Compound	Case	Functional	Transition-state Bader charge of the reacting S atom [e]	Transition-state Bader charge of the reacting Cl atom [e]	Transition-state Bader charge of the reacting H atom [e]
clean ZnS(110) in the B3 (zinc-blende) structure	etch step *Zn + *SH + HCl(g) → *Zn-Cl + H2S(g) (HCl turning SH into H2S; once the site has reacted with 1 HCl), 1.22 nm^2 surface supercell	r2SCAN+rVV10	-0.30	-0.56	0.30